First-principles data

| Formula | Case | Method | Remark | Result |
|---|---|---|---|---|
| (22-45) twin grain boundary in WC-structure TaN | - | RPBE | not checked against measurements; a lower structure may exist | GBE (grain boundary energy) 2.731 J/m2 |
| Σ31 (7-32)[11-2] symmetric tilt grain boundary in CsCl-type NiAl | - | DFT-r2SCAN | not checked against measurements; a lower structure may exist | grain boundary energy (γ$_{gb}$) 1.281 J/m2; ΔV/A 0.34 Å |
| the (310) twin boundary in MnP-type NiSi | - | DFT-PBEsol | not checked against measurements | GBE (grain boundary energy) 0.880 J/m2 |
| 91°-misoriented asymmetric (9 -1 2)/(0 1 -5) grain boundary in C11b-phase WSi$_2$ | - | RPBE | not checked against measurements; a lower structure may exist | grain boundary energy (γ$_{gb}$) 2.02 J/m2 |
| asymmetric tilt grain boundary in fcc Cu with tilt axis [110], θ = 12.7° and GB planes (-6 6 7)/(-7 7 5) | - | RPBE | not checked against measurements; a lower structure may exist; may depend on the cell's size | grain boundary energy (γ$_{gb}$) 0.5 J/m2 |
| Σ37 (743)[-111] symmetric tilt grain boundary in bcc Ta | - | DFT-PBEsol | the same calculation in r2SCAN missed its lab check; may depend on the cell's size | GBE (grain boundary energy) 0.898 J/m2 |
| (012)-twin boundary in the C54 form of TiSi$_2$ | axes labelled shortest to longest as a, b, c | DFT-PBEsol | not checked against measurements | GBE (grain boundary energy) 1.509 J/m2 |
| Σ31 (7-32)[11-2] symmetric tilt grain boundary in fcc Rh | - | DFT-r2SCAN | this method missed its lab check | grain boundary energy (γ$_{gb}$) 1.34 J/m2; ΔV/A 0.20 Å |
| (102) boundary between β-Sn grains tilted symmetrically about [010] | - | DFT-r2SCAN | this method missed its lab check; r2SCAN puts another bulk phase lower; a lower structure may exist; may depend on the cell's size; sensitive to the k-points | GBE (grain boundary energy) 0.225 J/m2; ΔV/A 0.38 Å |
| asymmetric 35.4° grain boundary (1 -4 1)/(-11 -4 5) (Σ27) in L12 Al3Li | - | RPBE | not checked against measurements | grain boundary energy (γ$_{gb}$) 0.58 J/m2 |
| the Σ29 (423)[11-2] symmetric tilt grain boundary in fcc Ir | - | DFT-r2SCAN | this method missed its lab check | grain boundary energy (γ$_{gb}$) 1.584 J/m2; ΔV/A 0.31 Å |
| Σ53 (950)[001] symmetric tilt grain boundary in bcc W | - | DFT-r2SCAN | this method missed its lab check | grain boundary energy (γ$_{gb}$) 2.915 J/m2; ΔV/A 0.32 Å |
| Σ5 (001) twist grain boundary in rock-salt ZrN | - | RPBE | not checked against measurements | GBE (grain boundary energy) 1.879 J/m2 |
| Σ13 (320)[001] symmetric tilt grain boundary in rock-salt MgO | - | DFT-HSE06 | not checked against measurements | GBE (grain boundary energy) 1.755 J/m2 |
| Σ31 (651)[-111] symmetric tilt grain boundary in fcc Al | - | RPBE | the same calculation in r2SCAN missed its lab check | GBE (grain boundary energy) 0.398 J/m2 |
| the Σ51 (551)[1-10] symmetric tilt grain boundary in diamond-cubic Si | - | DFT-PBEsol | not checked against measurements | GBE (grain boundary energy) 0.434 J/m2 |
| the (21-32) twin boundary in WC-type MoP | - | DFT-PBEsol | not checked against measurements | GBE (grain boundary energy) 1.975 J/m2 |
| [110]-axis ATGB with a 45.0° tilt angle and (-2 2 7)/(-5 5 3) boundary planes in CsCl-structure RuAl | - | RPBE | not checked against measurements; a lower structure may exist | grain boundary energy (γ$_{gb}$) 1.61 J/m2 |
| Σ43 (335)[1-10] symmetric tilt grain boundary in bcc Mo | - | RPBE | the same calculation in r2SCAN missed its lab check | GBE (grain boundary energy) 1.460 J/m2 |
| Σ5 (310)[001] symmetric tilt grain boundary in rock-salt TiN | - | RPBE | not checked against measurements | GBE (grain boundary energy) 1.685 J/m2 |
| asymmetric 35.4° grain boundary (1 -4 1)/(-11 -4 5) (Σ27) in CsCl-type IrAl | - | DFT-PBEsol | not checked against measurements | grain boundary energy (γ$_{gb}$) 1.59 J/m2 |
| Σ = 17 symmetrical [1-10] tilt boundary on the (223) plane in f.c.c. gold | - | DFT-PBEsol | the same calculation in r2SCAN missed its lab check | GBE (grain boundary energy) 0.377 J/m2 |
| Σ9 (114)[1-10] symmetric tilt grain boundary in fluorite NiSi2 | - | DFT-PBEsol | not checked against measurements; a lower structure may exist; may depend on the cell's size | GBE (grain boundary energy) 0.835 J/m2 |
| 48° (-1 1 0 2)/(-1 1 0 0) asymmetric GB in hcp Ru | - | DFT-PBEsol | not checked against measurements | grain boundary energy (γ$_{gb}$) 1.59 J/m2 |